First-principles data

crystal & space group & theory & result & observed \\
\hline
InSe & Pnnm & r2SCAN+rVV10 & ρ_calc 6.12 g/cm³; signed distance to the hull of all other phases (positive above) 16 meV per atom; cohesive energy of the solid 3.31 eV/atom & InSe (phase not stated): density = 5.55 g/cm³ \\
TaPt4Zn3 & P4/mmm & r²SCAN & ρ_calc 16.37 g/cm³; signed distance to the hull of all other phases (positive above) 9 meV per atom; cohesive energy of the solid 5.04 eV/atom; DOS at the Fermi level 0.29 per eV per atom & - \\
RbCu5Au4Ge4 & I4/mcm & GGA-PBEsol & ρ_calc 10.63 g/cm³; signed distance to the hull of all other phases (positive above) 68 meV per atom; DOS at the Fermi level 0.25 per eV per atom & - \\
TlGa26SbAs26 & F-43m & GGA-PBEsol & ρ_calc 5.44 g/cm³; signed distance to the hull of all other phases (positive above) 21 meV per atom & - \\
ScHfZrAl & Pmmm & r²SCAN & ρ_calc 6.87 g/cm³; signed distance to the hull of all other phases (positive above) 64 meV per atom; cohesive energy of the solid 5.17 eV/atom; DOS at the Fermi level 0.89 per eV per atom & - \\
LaAlN2 & I-42d & r²SCAN & ρ_calc 5.71 g/cm³; signed distance to the hull of all other phases (positive above) 170 meV per atom; cohesive energy of the solid 5.70 eV/atom & - \\
Ca5V3O13 & P-1 & r2SCAN+U & ρ_calc 3.26 g/cm³ & - \\
Zr9Sn4N6 & R-3m & r²SCAN & ρ_calc 7.57 g/cm³; signed distance to the hull of all other phases (positive above) 72 meV per atom; cohesive energy of the solid 6.25 eV/atom; DOS at the Fermi level 0.28 per eV per atom & - \\
La10Mg5Ga2Ge3O29 & P1 & r2SCANh & ρ_calc 6.59 g/cm³; signed distance to the hull of all other phases (positive above) 34 meV per atom & - \\
BaIrSi & P4/nmm & vdW-DF-cx & ρ_calc 7.49 g/cm³; signed distance to the hull of all other phases (positive above) -33 meV per atom; DOS at the Fermi level 0.50 per eV per atom & - \\
SrPt4P6 & P21/c & r²SCAN & ρ_calc 9.03 g/cm³; signed distance to the hull of all other phases (positive above) 120 meV per atom; cohesive energy of the solid 4.89 eV/atom; DOS at the Fermi level 0.16 per eV per atom & - \\
CoSi4 & R-3m & r²SCAN & ρ_calc 3.79 g/cm³; cohesive energy of the solid 4.81 eV/atom; DOS at the Fermi level 0.364 per eV per atom & - \\
Cd(OH)F & R3m & r2SCAN+rVV10 & ρ_calc 4.87 g/cm³; signed distance to the hull of all other phases (positive above) 43 meV per atom; cohesive energy of the solid 3.53 eV/atom & - \\
V3Ni10Cu5Pb2 & Pmm2 & r²SCAN & ρ_calc 9.30 g/cm³; signed distance to the hull of all other phases (positive above) 58 meV per atom; cohesive energy of the solid 4.36 eV/atom; DOS at the Fermi level 0.57 per eV per atom & - \\
Hg2WMoO8 & Pc & r²SCAN & ρ_calc 7.95 g/cm³; signed distance to the hull of all other phases (positive above) 11 meV per atom; cohesive energy of the solid 4.74 eV/atom & - \\
CuNiPtTe3 & C2/m & r2SCAN+rVV10 & ρ_calc 8.59 g/cm³; signed distance to the hull of all other phases (positive above) 138 meV per atom; cohesive energy of the solid 3.93 eV/atom; DOS at the Fermi level 0.52 per eV per atom & - \\
PbSbF7 & P21 & r²SCAN & ρ_calc 4.84 g/cm³; signed distance to the hull of all other phases (positive above) 9 meV per atom; cohesive energy of the solid 3.84 eV/atom & - \\
CaUO4 & R-3m & r²SCAN & ρ_calc 7.44 g/cm³; signed distance to the hull of all other phases (positive above) -122 meV per atom; cohesive energy of the solid 6.63 eV/atom & density = 7.45 g/cm³ \\
Sr4Bi3 & I-43d & r2SCAN+rVV10 & ρ_calc 6.29 g/cm³; signed distance to the hull of all other phases (positive above) 22 meV per atom; cohesive energy of the solid 3.30 eV/atom; DOS at the Fermi level 0.81 per eV per atom & - \\
Ca2IrTaO6 & P21/c & GGA-PBEsol & ρ_calc 7.83 g/cm³; signed distance to the hull of all other phases (positive above) 60 meV per atom & - \\
Ta3Hg & P4/nmm & r²SCAN & ρ_calc 16.42 g/cm³; signed distance to the hull of all other phases (positive above) 140 meV per atom; cohesive energy of the solid 5.95 eV/atom; DOS at the Fermi level 0.56 per eV per atom & - \\
Na2Cd3SnO6 & C2/m & r²SCAN & ρ_calc 6.63 g/cm³; signed distance to the hull of all other phases (positive above) 30 meV per atom; cohesive energy of the solid 3.68 eV/atom & - \\
Zn5Sb2Te4 & P42/mnm & r2SCAN+rVV10 & ρ_calc 5.48 g/cm³; cohesive energy of the solid 2.53 eV/atom & - \\
InAl(BO3)2 & R-3 & r²SCAN & ρ_calc 4.72 g/cm³; signed distance to the hull of all other phases (positive above) -7 meV per atom; cohesive energy of the solid 6.17 eV/atom & - \\